Within PBEsol, In2SbCl in Pmn21 (+1% uniaxial strain along [010]) is found to have a distance from indium to the furthest atom in its first coordination sphere of 3.215 angstrom and a mean lateral strain ε_lat of -0.262 %. Within PBEsol, orthorhombic CdIn in Pmmn (biaxially strained by -3% in the (001) plane) is found to have a distance from indium to the furthest atom in its first coordination sphere of 3.596 angstrom and an out-of-plane strain ε⊥ for the (001) orientation of 6.437 %. Within r²SCAN, monoclinic Sc2In2AlN5 in C2/m (-0.75% [010] uniaxial strain) is found to have a distance from indium to the furthest atom in its first coordination sphere of 2.387 angstrom and a mean lateral strain ε_lat of 0.162 %. orthorhombic In2Ga3P4As in Imm2 (biaxially strained by +1.6% in the (010) plane) was studied in PBE, where its distance from indium to the furthest atom in its first coordination sphere equals 2.582 angstrom and its out-of-plane strain ε⊥ for the (010) orientation equals -0.836 %. orthorhombic CuIn5S4Se4 in Cmm2 (-1.5% [010] uniaxial strain) was studied in r²SCAN, where its distance from indium to the furthest atom in its first coordination sphere equals 2.651 angstrom and its mean lateral strain ε_lat equals 0.366 %. Within PBEsol, Sc2InN3 in C2/m (-1.5% uniaxial strain along [001]) is found to have a distance from indium to the furthest atom in its first coordination sphere of 2.312 angstrom and a mean lateral strain ε_lat of 0.354 %. Within PBE, orthorhombic InSn in Cmme (at 1 GPa) is found to have a distance from indium to the furthest atom in its first coordination sphere of 3.481 angstrom and a volume change of -2.423 %. Within PBEsol, orthorhombic Cu3In5Sn3Sb in Amm2 (+1.6% [010] uniaxial strain) is found to have a distance from indium to the furthest atom in its first coordination sphere of 3.491 angstrom and a mean lateral strain ε_lat of -0.647 %. monoclinic In2GaAlO6 in Cm (biaxially strained by -3% in the (001) plane) was studied in PBEsol, where its distance from indium to the furthest atom in its first coordination sphere equals 2.413 angstrom and its out-of-plane strain ε⊥ for the (001) orientation equals 1.717 %. Within r²SCAN, Ag2In in Cm (+1.2% biaxial strain in the (001) plane) is found to have a distance from indium to the furthest atom in its first coordination sphere of 3.190 angstrom and an out-of-plane strain ε⊥ for the (001) orientation of -1.190 %. Within PBEsol, In3GaAsSb3 in Cm (-0.75% uniaxial strain along [100]) is found to have a distance from indium to the furthest atom in its first coordination sphere of 2.817 angstrom and a mean lateral strain ε_lat of 0.179 %. monoclinic In2GeSiO7 in Cm (-1% [100] uniaxial strain) was studied in PBEsol, where its distance from indium to the furthest atom in its first coordination sphere equals 2.249 angstrom and its mean lateral strain ε_lat equals 0.331 %. Within PBEsol, monoclinic In3AlP2As2 in Cm (biaxially strained by -2% in the (001) plane) is found to have a distance from indium to the furthest atom in its first coordination sphere of 2.652 angstrom and an out-of-plane strain ε⊥ for the (001) orientation of 1.846 %. orthorhombic InAlPSb in Pmm2 (at 1 GPa) was studied in PBEsol, where its distance from indium to the furthest atom in its first coordination sphere equals 3.228 angstrom and its volume change equals -1.441 %. Within PBE, orthorhombic Y2In2AlN5 in Imm2 is found to have a distance from indium to the furthest atom in its first coordination sphere of 2.450 angstrom. monoclinic ordered In0.75Ga0.25N in Cm (biaxially strained by -2.4% in the (001) plane) was studied in PBE, where its distance from indium to the furthest atom in its first coordination sphere equals 2.214 angstrom and its out-of-plane strain ε⊥ for the (001) orientation equals 2.090 %.